Computed values

Calculations on an N atom (in NH2; bonded to 2 H, and to 2 Ir of the surface; one of 2 alike) of the adsorbed product of the step N2H4 → NH2* + NH2* (N2H4 dissociates at its N-N bond) on uncovered (111) face of iridium (areal coverage of 0.98 per square nanometer) with r2SCAN ΔSCF on r2SCAN+rVV10 geometries (remark: not checked against measurements; the product may have lower forms) yield a core-level N 1s binding-energy shift (relative to N bonded to 2 H and N in gaseous N2H4, after adding the adsorbate-free surface's work function) of -1.80 eV, an initial-state part of the N 1s shift (relative to N bonded to 2 H and N in gaseous N2H4, after adding the adsorbate-free surface's work function) of 2.64 eV and a final-state (screening) part of the N 1s shift (relative to N bonded to 2 H and N in gaseous N2H4, after adding the adsorbate-free surface's work function) of -4.44 eV.